First-principles data

According to transition-state theory on r²SCAN+rVV10, the reaction N-H* + Ru(C6H6)(chd) → N-Ru(C6H6)(chd·H)* (Ru(C6H6)(chd) = (benzene)(1,3-cyclohexadiene)ruthenium) on OH- and NH-terminated β-Si3N4(0001) (6.0 OH/nm², 6.0 NH/nm²) (supercell area 1.50 nm², p_gas = 10 Pa) (remark: this method missed its lab check on sticking probabilities; a higher saddle may lie on the way; a lower path may exist; a spin crossing wasn't calculated; other bonds change too; the saddle may be that of another motion; the slab has a lower form; with estimated vibrations) has a log10 of the prefactor of the reaction from the adsorbed state in s⁻¹ at 250 °C of 13.0 and a log10 of the rate constant from the adsorbed state in s⁻¹ at 250 °C of -16.0.
At the rev-vdW-DF2//r²SCAN+rVV10 level, dicarbonyl(methylcyclopentadienyl)(nitrosyl)molybdenum adsorbed on a full inhibitor layer of butanethiol (bound by BuSH → C4H9S* + ½ H2; 5.6 per nm²) on bare TiN(100) slab (lateral cell area: 1.78 nm²) (remark: not checked against measurements; the reference layer relaxed to a lower form) shows an adsorption energy for molecular (undissociated) adsorption, negative if favourable of -0.38 eV.
At the transition-state theory on HSE06-D3(BJ)//r²SCAN+rVV10 level, MoCl5 adsorbed on α-cristobalite SiO2(101) with 4.9 Cl per nm² (1.63 nm² cell) (remark: not checked against measurements) shows a log10 k_des (k_des in s⁻¹) for desorption of the intact molecule at 150 °C of 11.8 and a log10 k_des (k_des in s⁻¹) for desorption of the intact molecule at 250 °C of 12.8.
According to transition-state theory on rev-vdW-DF2//r²SCAN+rVV10, the reaction MoO2Br* + H2 → MoHO2* + HBr on amorphous HfO2 with 6.7 OH/nm², functionalized by O-H* + MoO2Br2 → O-MoO2Br* + HBr (supercell area 1.19 nm², p_gas = 10 Pa) (remark: not checked against measurements; one patch of a glass that a learned potential made) has an Arrhenius activation energy of the reaction from the adsorbed state at 250 °C of 1.08 eV, a log10 of the rate constant from the adsorbed state in s⁻¹ at 250 °C of -0.2, a log k_b (base 10, backward reaction, s⁻¹) at 250 °C of 11.5, a −k_B d ln k_des/d(1/T) of the gaseous product at 250 °C of 0.36 eV, a log10(k_des/s⁻¹) of the gaseous product at 250 °C of 11.8 and a base-10 logarithm of the reactive sticking coefficient, 250 °C of -13.3.